| Compound | Symmetry | Method | Mean interband ε2 from 800 to 2500 nm |
|---|---|---|---|
| ZnAu2Pd | P4/mmm, #123 | r2SCAN meta-GGA | 40 |
| Al3Ga2Y2 | C2/m, #12 | r2SCAN meta-GGA | 38 |
| BiPd5Mg2 | I4/mmm, #139 | r2SCAN meta-GGA | 41 |
| Ta4Mo3Pt | Pmmm | r2SCAN meta-GGA | 45 |